crystal, space group, theory, remark, enthalpy of mixing ΔH_mix from the I4/mmm end members W3S2 and W3Se2 [meV per atom]
W6SeS3, Amm2, PET-OMat-S (machine-learned potential), doubtful: it includes the strain energy of another functional's geometry, 0.673